{"formula": "Ru₂Y₅", "sg": "C2/c, #15", "case": "dilute Al impurity", "xc": "r2SCAN", "remark": "it replaces Y", "heat of solution at saturation [eV]": 0.81, "change of volume [Å³ per solute atom]": -17.8}
{"formula": "Nb₃Te₄", "sg": "P6₃/m, #176", "case": "dilute Mn impurity", "xc": "r2SCAN+rVV10", "remark": "it replaces Nb", "heat of solution at saturation [eV]": 0.85, "change of volume [Å³ per solute atom]": 2.9, "solute moment [μB]": 3.9}
{"formula": "TiCoSi", "sg": "Pnma", "case": "dilute Sn solute", "xc": "r2SCAN", "remark": "it replaces Si", "heat of solution at saturation [eV]": 1.16, "change of volume [Å³ per solute atom]": 10.3}
{"formula": "half-Heusler BiNiZr", "case": "dilute Cu impurity", "xc": "r2SCAN", "remark": "it replaces Bi", "heat of solution at saturation [eV]": -1.30, "change of volume [Å³ per solute atom]": -11.9}
{"formula": "As₂Cr₃O₂Sr₂", "sg": "I4/mmm, #139", "case": "dilute P impurity", "xc": "r2SCAN", "remark": "it replaces As", "heat of solution at saturation [eV]": -0.09, "change of volume [Å³ per solute atom]": -3.2}
{"formula": "fluorite-type nickel disilicide", "case": "dilute Mo impurity", "xc": "r2SCAN", "remark": "it replaces Ni", "heat of solution at saturation [eV]": 1.85, "change of volume [Å³ per solute atom]": 8.3}
{"formula": "L10 GaMn", "case": "dilute Cr impurity", "xc": "r2SCAN", "remark": "it replaces Mn", "heat of solution at saturation [eV]": 0.41, "change of volume [Å³ per solute atom]": 1.9, "solute moment [μB]": 3.1}
{"formula": "Zr6CoGa2", "sg": "P-62m", "case": "dilute Si solute", "xc": "r2SCAN", "remark": "it replaces Ga", "heat of solution at saturation [eV]": 0.30, "change of volume [Å³ per solute atom]": -3.2}
{"formula": "AuCaMg₂", "sg": "Cmcm, #63", "case": "dilute V impurity", "xc": "r2SCAN", "remark": "it replaces Mg", "heat of solution at saturation [eV]": 1.32, "change of volume [Å³ per solute atom]": -5.5, "solute moment [μB]": 2.8}
{"formula": "In₂IrLa", "sg": "Cmcm, #63", "case": "dilute Cu impurity", "xc": "r2SCAN", "remark": "it replaces Ir", "heat of solution at saturation [eV]": 0.32, "change of volume [Å³ per solute atom]": 0.1}
{"formula": "B2 InPd", "case": "dilute Sb impurity", "xc": "r2SCAN", "remark": "it replaces In", "heat of solution at saturation [eV]": 0.65, "change of volume [Å³ per solute atom]": 5.9}
{"formula": "C54 titanium digermanide", "case": "dilute P impurity", "xc": "r2SCAN", "remark": "it replaces Ge", "heat of solution at saturation [eV]": 0.81, "change of volume [Å³ per solute atom]": -3.5}
{"formula": "Ge₇Ir₃", "sg": "Im3̄m, #229", "case": "dilute Sb impurity", "xc": "r2SCAN", "remark": "it replaces Ge", "heat of solution at saturation [eV]": 1.05, "change of volume [Å³ per solute atom]": 9.3}
{"formula": "Zr5Te4", "sg": "I4/m", "case": "dilute Al solute", "xc": "r2SCAN", "remark": "it replaces Te", "heat of solution at saturation [eV]": 1.72, "change of volume [Å³ per solute atom]": -1.3}
{"formula": "Cu₃Sn", "sg": "P6₃/mmc, #194", "case": "dilute S impurity", "xc": "r2SCAN", "remark": "it replaces Sn", "heat of solution at saturation [eV]": 1.59, "change of volume [Å³ per solute atom]": -2.5}
{"formula": "PtTe", "sg": "R-3m", "case": "dilute Cu solute", "xc": "r2SCAN+rVV10", "remark": "it replaces Pt", "heat of solution at saturation [eV]": 1.23, "change of volume [Å³ per solute atom]": -1.5}
{"formula": "hexagonal GePd₂", "sg": "P6̄2m, #189", "case": "dilute B dopant on a Ge site", "xc": "r2SCAN", "heat of solution at saturation [eV]": 0.44, "change of volume [Å³ per solute atom]": -10.5}
{"formula": "TiAl3", "sg": "I4/mmm", "case": "dilute As solute", "xc": "r2SCAN", "remark": "it replaces Al", "heat of solution at saturation [eV]": 0.87, "change of volume [Å³ per solute atom]": -1.2}
{"formula": "rock-salt titanium nitride", "sg": "Fm3̄m, #225", "case": "dilute Sc dopant on a Ti site", "xc": "r2SCAN", "heat of solution at saturation [eV]": 0.14, "change of volume [Å³ per solute atom]": 3.2}
{"formula": "Ta2Si", "sg": "I4/mcm", "case": "dilute As solute", "xc": "r2SCAN", "remark": "it replaces Si", "heat of solution at saturation [eV]": 0.55, "change of volume [Å³ per solute atom]": 1.8}
{"formula": "niobium arsenide", "sg": "I4₁md, #109", "case": "dilute Sn impurity", "xc": "r2SCAN", "remark": "it replaces As", "heat of solution at saturation [eV]": 1.17, "change of volume [Å³ per solute atom]": 7.8}
{"formula": "C₇V₈", "sg": "P4₃32, #212", "case": "dilute Cu impurity", "xc": "r2SCAN", "remark": "it replaces V", "heat of solution at saturation [eV]": 2.67, "change of volume [Å³ per solute atom]": 0.3}
{"formula": "orthorhombic Pt₃Si", "case": "dilute B dopant on a Si site", "xc": "r2SCAN", "heat of solution at saturation [eV]": -0.01, "change of volume [Å³ per solute atom]": -4.2}
{"formula": "SSb₃Zr₅", "sg": "P6₃/mcm, #193", "case": "dilute Al impurity", "xc": "r2SCAN", "remark": "it replaces Sb", "heat of solution at saturation [eV]": 0.01, "change of volume [Å³ per solute atom]": -3.8}
{"formula": "Co₃NiSi₈", "sg": "Pm3̄m, #221", "case": "dilute Se impurity", "xc": "r2SCAN", "remark": "it replaces Si", "heat of solution at saturation [eV]": 1.96, "change of volume [Å³ per solute atom]": 5.2, "strongest binding with a neighbouring vacancy [eV]": 0.67}
{"formula": "B31 nickel monosilicide", "case": "dilute P impurity", "xc": "r2SCAN", "remark": "it replaces Si", "heat of solution at saturation [eV]": 0.18, "change of volume [Å³ per solute atom]": -0.1}
{"formula": "MgPd2Sb", "sg": "Fm-3m", "case": "dilute Pt solute", "xc": "r2SCAN", "remark": "it replaces Pd", "heat of solution at saturation [eV]": 0.51, "change of volume [Å³ per solute atom]": 0.7}
{"formula": "Ir₃Se₈", "sg": "R3̄, #148", "case": "dilute Co impurity", "xc": "r2SCAN", "remark": "it replaces Ir", "heat of solution at saturation [eV]": -0.31, "change of volume [Å³ per solute atom]": -2.5, "solute moment [μB]": 1.7}
{"formula": "awaruite (FeNi₃)", "case": "dilute Bi impurity", "xc": "r2SCAN", "remark": "it replaces Fe", "heat of solution at saturation [eV]": 1.67, "change of volume [Å³ per solute atom]": 11.8}
{"formula": "ZrPtGe", "sg": "Pnma", "case": "dilute Mo solute", "xc": "r2SCAN", "remark": "it replaces Pt", "heat of solution at saturation [eV]": 0.81, "change of volume [Å³ per solute atom]": 2.6}
{"formula": "Ga₂Rh₂Sr", "sg": "Fddd, #70", "case": "dilute Au impurity", "xc": "r2SCAN", "remark": "it replaces Rh", "heat of solution at saturation [eV]": 0.63, "change of volume [Å³ per solute atom]": 5.3}
{"formula": "Hf₂PdSb₃", "sg": "P4̄m2, #115", "case": "dilute As impurity", "xc": "r2SCAN", "remark": "it replaces Pd", "heat of solution at saturation [eV]": -0.40, "change of volume [Å³ per solute atom]": 0.4}